{"formula": "Sr2CuIn", "sg": "Amm2", "xc": "r²SCAN", "N_4d(E_F) of Sr in states/(eV·Sr atom)": 0.73, "N_3d(E_F) of Cu in states/(eV·Cu atom)": 0.10, "N_5s(E_F) of In in states/(eV·In atom)": 0.025, "N_5p(E_F) of In in states/(eV·In atom)": 1.03}
{"formula": "La3CuAl3", "sg": "C2/m", "xc": "r²SCAN", "hyperbolic bandwidth [eV]": 0.00, "average interband ε₂ between 800 and 2500 nm": 40}